Computed values

r2SCAN ΔSCF on r2SCAN+rVV10 geometries run on AlN(0001) slab with a mixed top termination of 75% Al–OH and 25% Al–H2O, Cl atom (no bond to the surface; accepting 3 H bonds from O) of reacted HCl (split into Cl (with no bond to the surface) and H (on O)), coverage 1.00 per nm² (remark: its lab check passed, but had no case like this; the slab has an unscreened polarization field; the surface is metastable, as it has a lower form; the slab's own field lowers the top's lines by roughly 0.55 eV against the substrate's; other products may be lower) finished: core-level Cl 2p3/2 binding energy (from the vacuum level of the adsorbate-free surface, calibrated to one measured line) = 202.62 eV
r2SCAN ΔSCF on r2SCAN+rVV10 geometries run on bare (110)-oriented tantalum surface, Cl atom (bonded to 3 Ta of the surface; one of 3 alike) of reacted WCl5 (split into ClW (on Ta) and 4 × Cl (on Ta)), coverage 0.81 per nm² (remark: its lab check passed, but had no case like this; other products may be lower) finished: core-level Cl 2p3/2 binding energy (from the Fermi level, calibrated to one measured line) = 199.58 eV
HSE06 ΔSCF on r2SCAN+rVV10 geometries run on bare monoclinic HfO2(001), Cl atom (in Cl3Si; bonded to Si; one of 2 alike) of reacted SiCl4 (split into Cl3Si (on Hf and O) and Cl (on Hf)), coverage 0.95 per nm² (remark: its lab check passed, but had no case like this; the surface is metastable, as it has a lower form; includes a rearrangement of the slab; other products may be lower) finished: core-level Cl 2p3/2 binding energy (from the vacuum level of the adsorbate-free surface, calibrated to one measured line) = 206.04 eV
r2SCAN ΔSCF on r2SCAN+rVV10 geometries run on clean, distorted cubic TaN(100) surface, Cl atom (bonded to Si, and to Ta of the surface; Cl-Si 2.28 Å, Cl-surface Ta 2.62 Å; one of 2 alike) of intact adsorbed Si2Cl6, coverage 0.65 per nm² (remark: its lab check passed, but had no case like this; the thin slab distorts; the surface is metastable, as it has a lower form; partly dissociated, with a bond stretched by over 18%; the slab is probably too thin, so it may be 0.4 eV off) finished: core-level Cl 2p3/2 binding energy (from the Fermi level, calibrated to one measured line) = 199.96 eV
PBEsol ΔSCF on r2SCAN+rVV10 geometries run on TiN(111) with a complete NH monolayer at the would-be N positions, Cl atom (bonded to Hf; accepting 2 H bonds from N; one of 4 alike) of intact adsorbed HfCl4, coverage 1.08 per nm² (remark: its lab check passed, but had no case like this; an idealized termination) finished: core-level Cl 2p3/2 binding energy (from the Fermi level, calibrated to one measured line) = 198.08 eV